First-principles data

Cd$_4$Te$_3$S (010) [Pmm2, no. 25], terminated by CdTe over CdS, from the bulk band edges
functional: r²SCAN+rVV10
ionization energy: 5.58 eV

PtS [P42/m], (001) surface, ending in half a plane of Pt over 2 S, from the bulk band edges
functional: HSE
ionization energy: 6.32 eV